{"formula": "FeCoP", "sg": "Pnma", "xc": "r2SCAN meta-GGA", "atomic volume [Å³/atom]": 10.8}
{"formula": "Ce7SnO16", "sg": "Fm-3m, cubic", "xc": "r2SCAN meta-GGA", "density [g/cm3]": 7.15, "energy relative to the most stable decomposition products [meV atom⁻¹]": 74, "cohesion energy [eV atom⁻¹]": 6.60}
{"formula": "Zr3Pb2C2", "sg": "P-3m1, trigonal", "xc": "r2SCAN meta-GGA", "elastic shear modulus [GPa]": 57.7, "E [GPa]": 142}
{"formula": "AlBN2", "sg": "Pna21, orthorhombic", "case": "(100) face", "xc": "r2SCAN meta-GGA", "E_surf [J/m^2]": 1.75}